HSE06 gives interstitial Ru in wurtzite GaN (space group P63mc) (net spin 0 μB at charge +2 and 1 μB at charge +1) (remark: one charge is never the lowest (negative U)) a transition level above valence band (+2/+1) of 2.62 eV and a transition level below conduction band (+2/+1) of 0.60 eV.

a collision-limit estimate on PBE0-D3(BJ) gives the gas-phase reaction BCpMe2 → BCpMe + Me (remark: not checked against measurements) a log10 of an upper bound on the high-pressure rate constant in s⁻¹ (200 °C) of -23.5, a log10 of an upper bound on the high-pressure rate constant in s⁻¹ (300 °C) of -16.2 and a log10 of an upper bound on the high-pressure rate constant in s⁻¹ (400 °C) of -11.0.

RPBE predicts that Ta at the (11-24)[1-100] symmetric tilt grain boundary of hcp Ru (solute coverage of one atom per 0.65 nm²) (remark: the same calculation in r2SCAN missed its lab check) has a segregation energy from a substitutional site in bulk Ru (negative if bound) (most stable site) of -0.42 eV.

r²SCAN+rVV10 predicts that TiO2 in the anatase structure ((112) film, -0.5% epitaxial strain, C2/c phase, ideal anatase axes, a ≤ b) (remark: this method missed its lab check; r2SCAN+rVV10 missed a lab check of how strain shifts anatase's soft mode) has a soft-mode frequency along a of 240 cm-1, a soft-mode frequency along b of 240 cm-1, a soft-mode frequency along c of 343 cm-1, a soft-mode share of the ionic permittivity along a of 0.42, a soft-mode share of the ionic permittivity along b of 0.42 and a soft-mode share of the ionic permittivity along c of 1.

PBEsol + non-self-consistent spin-orbit coupling on rescaled r²SCAN geometries predicts that a free-standing 0.23 nm thick (100) film of ZrN (space group Fm-3m) (1 atomic layer, 300 K, current along [011]) (remark: not checked against measurements; a slightly lower magnetic state may exist) has a ballistic conductance per width (Fermi level shifted by -0.2 eV) of 3.52 G₀/nm, a ballistic conductance per width (Fermi level shifted by -0.1 eV) of 4.11 G₀/nm, a ballistic conductance per width (Fermi level shifted by +0.1 eV) of 5.02 G₀/nm and a ballistic conductance per width (Fermi level shifted by +0.2 eV) of 5.43 G₀/nm.

ωB97M-V/SMD//B3LYP-D4 predicts that the transition state in the aqueous oxidation of the Ge-Ge bond of GeH2(GeH3)-GeH3 (a cluster model of germanium) by peracetic acid (3 further explicit waters, etchant at 1 mol/L, one-step oxidation; at this point: 2 Ge-O bonds form, Ge-Ge breaks and O-O breaks) (remark: probably too high, as this functional overestimates saddles with a long O-O bond) has a Ge-Ge Wiberg bond order (bond to the leaving group) of 0.73, an intrinsic atomic orbital charge on the central Ge of 0.21 e, an intrinsic atomic orbital charge on the leaving Ge of 0.39 e and a Ge-O Wiberg bond order (forming bond) of 0.17.

optB88-vdW//rev-vdW-DF2 gives CH3CO* dissociation to CH3C* + O* at the (110) surface of tungsten (remark: not checked against measurements) a reaction energy (each species adsorbed separately) of -1.82 eV.

ωB97M-V//ωB97X-D3(BJ) predicts that the dissociative attachment process e + Ta(O)H → H + TaO⁻ in the gas phase (remark: not checked against measurements; a ground state's spin is unsure) has a thermochemical threshold energy at 0 K of 1.66 eV.

PBEsol on r²SCAN geometries predicts that an extra K atom in hydrogenated amorphous carbon (a-C:H) with 36% H (charge +1, Fermi level at mid-gap, mean over cells' lowest sites) (remark: not checked against measurements; the glass is a bond-switching model; the glass settled further in some cells) has a solution energy (against bulk K) of -0.26 eV and a solution energy (against a free K atom) of -1.18 eV.

HSE06 ΔSCF on r²SCAN geometries gives a Zn atom (neighbours O at 1.97, 1.99 and 2.07 Å; H at 1.63 Å; nearest metal Zn at 2.91 Å; 1.63 Å from the defect) at an O vacancy holding two H (charge +2; as one H on metal and a hydroxyl; the missing O was bonded to 2 In and 2 Zn; nearest metals Zn at 1.7 Å, Zn at 1.9 Å, In at 2.9 Å, In at 3.4 Å and Ga at 3.5 Å) in amorphous InGaZnO4 (cooled at 270 K/ps) (remark: not checked against measurements; a learned potential made the glass; includes a lasting rearrangement of the glass; without the cell's charged background, about 0.2 eV higher per unit of positive charge) a core-level Zn 2p binding-energy shift (relative to its element's mean in the defect-free film) of 0.30 eV.

ωB97M-V//ωB97X-D3(BJ) gives the gas-phase dissociation MeCp⁻ → C5H4⁻ (SMILES [C]1C=CC=C1) + CH3 (parent molecule: methylcyclopentadienyl radical) (remark: not checked against measurements) a dissociation energy at 0 K of 4.43 eV.

HSE06 on r²SCAN geometries gives an O atom (bonded to 1 Ga and 3 Zn; 1.57 Å from the defect) at an O vacancy (charge +2; the missing O was bonded to 1 Ga and 3 Zn; nearest metals Zn at 2.1 Å, Ga at 2.3 Å, Zn at 2.5 Å, Zn at 2.6 Å and Zn at 3.1 Å) in amorphous phase of In-Ga-Zn-O with 1:3:6 cation stoichiometry (remark: such values missed their lab check; a learned potential made the glass; includes a lasting rearrangement of the glass) a quadrupole coupling C_Q of ¹⁷O of 3.01 MHz.

r²SCAN+rVV10 on rescaled rev-vdW-DF2 geometries gives Cl in place of one Si atom 0.6 Å below the Si-terminated hexagonal MoSi2(10-11) surface (relaxed Cl position: off-site) (remark: the same calculation in rev-vdW-DF2 missed its lab check on pure metals) a substitution energy (Cl taken from gaseous HCl minus ½ H2, Si returned to solid Si) of -0.29 eV and a segregation energy (from the like site 4.5 Å deep, negative if this site is favored) of -4.80 eV.

ωB97M-V/SMD//B3LYP-D4 with 12 explicit outer waters gives the aqueous equilibrium [InF2(H2O)4]⁺ ⇌ [InF2(OH)(H2O)3] + H⁺ (remark: this method missed its lab check; the method's mean absolute error on like measurements is 1.6 log units) a pKa at 25 °C of 7.3 and a standard Gibbs energy of reaction at 25 °C of 41.5 kJ/mol.

PBEsol predicts that the band of the Si-N stretch of NH2 bonded to Si (mixed with the motion of the slab's own bonds; 2 modes per cell) at the reacting site before the step N-MoF5* + NH3 → N-MoF4(NH2)* + HF (earlier: MoF6 binds at N-H and loses F as HF; one surface proton had also moved) on β-Si3N4(0001) covered with NH2 (6.0 nm⁻²) and NH (6.0 nm⁻²) (1.5 nm² per periodic cell) has a mean length of the stretching bonds of 1.721 Å.

HSE06 ΔSCF on r²SCAN+rVV10 geometries gives a surface Hf atom (bonded to 6 O and N; 1.6 Å below the surface's top heavy atom; one of 4 alike) of aminated m-HfO2(001) (3.8 μ-NH2 nm⁻², 3.8 μ-OH nm⁻²) (remark: its lab check passed, but had no case like this; the surface is metastable, as it has a lower form; less sure for a transition metal in a compound) a core-level Hf 4f7/2 binding-energy shift (relative to the substrate's own line) of 0.01 eV.